First-principles data

Task: estimate the MACE-MPA-0 (machine-learned potential) result for LuCuO2 (P63/mmc).
Answer: volume 14.7 Å³/atom